DFT results

We ran HSE06+D3(BJ) on InGa5TeSe2S3 [No. 8] (remark: doubtful: it includes the strain energy of another functional's geometry) and found that its energy of mixing from InGa5TeSe5 and InGa5TeS5 in the Cm structure is 4.149 meV/atom.

When InGa5TeSeS4 [No. 8] is calculated with MACE-MPA-0 (machine-learned potential) (remark: doubtful: it includes the strain energy of another functional's geometry), the energy of mixing from InGa5TeSe5 and InGa5TeS5 in the Cm structure is 0.420 meV/atom.